Calculated properties

orthorhombic B4 Rh1 Yb1 [Pbam, No. 55]; DFT-r2SCAN; formation energy from the elements -0.61 eV atom⁻¹